| Formula | Space group | Functional | Formation energy [eV per atom] |
|---|---|---|---|
| Nb$_{2}$GaAl$_{3}$ | R-3m, No. 166 | PET-MAD-S 1.6 (machine-learned potential) | -0.3 |
| Ca$_{4}$Ni$_{4}$Al | C2/m, No. 12 | r²SCAN+rVV10 | -0.2 |
| Pb$_{4}$CdSe$_{3}$Te$_{2}$ | R-3m, No. 166 | GGA-PBEsol | -0.4 |
| ScGa$_{2}$ | P6/mmm, No. 191 | r²SCAN | -0.6 |